DFT results

HSE06-D3(BJ)//r²SCAN+rVV10 predicts that the reaction Hf(CF3COO)2* + CF3COOH(g) → Hf(CF3COO)3* + H* (on O) at a top Hf atom (originally bonded to 5 O) on bare a-HfO<sub>2</sub> (1.19 nm² slab cell) (remark: not checked against measurements; a state may be metastable; one patch of a glass that a learned potential made) has a reaction energy of the ligand's uptake of -1.01 eV.